| Formula | Space group | System | Functional | Result | expt. |
|---|---|---|---|---|---|
| fergusonite YNbO4 | - | - | DFT-HSE06 | net magnetic moment 0.0 μB/atom | - |
| SrFe2O4 | No. 8 | - | DFT-r2SCAN | calculated band gap 2.6 eV | - |
| ReCl2F2 | I4/mmm | - | r2SCAN+rVV10 | net magnetic moment 0.0 μB/atom | - |
| α-Fe2O3 | No. 167 | double counting: following, kelvin: 600 | PBEsol+DMFT at 600 K, paramagnetic | paramagnet's gap by DMFT 4.0 eV; paramagnet's largest lasting local moment along one axis by DMFT 4.7 μB; largest instantaneous local moment along one axis by DMFT 4.73 μB | Fe2O3 (α, R-3c): band gap = 2.2 eV (pure) |
| SiH4 | No. 217 | - | DFT-PBE | density 0.56 g/cm³; energy above competing phases 4 meV/atom; cohesive energy 2.72 eV/atom | - |
| Cs3Co2H9 | No. 160 | - | DFT-r2SCAN | calculated least direct gap 2.05 eV | - |
| RbLiY2Se4 | R-3m | - | r2SCAN+rVV10 | formation energy -2.0 eV/atom | - |
| Ba(BF4)2 | C2/m | - | r2SCAN+rVV10 | shear modulus 19 GPa; Young's modulus 50 GPa | - |